First-principles data

With r2SCAN+rVV10, we obtain for BaRhBi2 (space group Cmcm) a reflectivity for light of wavelength 450 nm of 39 %, a reflectivity for light of wavelength 550 nm of 47 %, a reflectivity for light of wavelength 633 nm of 48 % and a reflectivity for light of wavelength 650 nm of 49 %.
With r2SCAN+U, we obtain for Cr2CaBa2F14 (space group P2/c) a μ_0M_s of 0.16 T.
Calculations on Ge7F16 (space group Cc) with r2SCAN+rVV10 yield an elastic constant C11 of 38.7 GPa, an elastic constant C12 of 11.3 GPa, an elastic constant C13 of 21.1 GPa, an elastic constant C22 of 43.1 GPa, an elastic constant C23 of 12.8 GPa and an elastic constant C33 of 47.3 GPa.
With r2SCAN+U, we obtain for Na3CrBO7P (space group P2_1/m) an n-type DOS effective mass of 6.8 m_0, an effective density of states at the conduction band edge at 300 K of 4.4e+20 cm^-3, a ΔE to next CB (same spin) of 0.09 eV, a hole effective mass of 31 m_0, a density-of-states mass md* for holes of 16 m_0 and a Nv at 300 K of 1.6e+21 cm^-3.
With r2SCAN, we obtain for Zn11Nd3 (space group Immm) a bare intraband plasma frequency ħω_p of 3.50 eV, a minimum unscreened ħω_p over polarizations of 2.81 eV, a lowest bulk plasmon energy of 13.03 eV, a quasi-static Q_LSPR (−ε1/ε2) at 633 nm of 0.29, a percentage of solar radiation absorbed by an opaque slab of 37 % and a T_vis of a 10 nm film of 21 %.
With r2SCAN+rVV10, we obtain for C16H16NO2Ru (space group P-1) a N 2p PDOS per atom integrated over occupied states of 3.6, a nitrogen 2p band centre (filled states only, valence band top at zero) of -4.03 eV, a H 1s PDOS per atom integrated over occupied states of 0.7, a hydrogen 1s band centre (filled states only, valence band top at zero) of -5.96 eV, a Ru 4d PDOS per atom integrated over occupied states of 6.9 and a ruthenium 4d band centre (filled states only, valence band top at zero) of -2.84 eV.
With r2SCAN+rVV10, we obtain for Bi3PdBa2 (space group Pmm2) a bare intraband plasma frequency ħω_p of 2.53 eV, a minimum unscreened ħω_p over polarizations of 2.15 eV, a lowest bulk plasmon energy of 11.31 eV, a percentage of solar radiation absorbed by an opaque slab of 54 %, a T_vis of a 10 nm film of 33 % and a width of the hyperbolic region of 0.29 eV.
With r2SCAN, we obtain for Au7Mg12Ca2 (space group P-6) an Au 5d PDOS per atom integrated over occupied states of 9.8 and a DOS-weighted average of E − EF over occupied Au 5d states of -5.14 eV.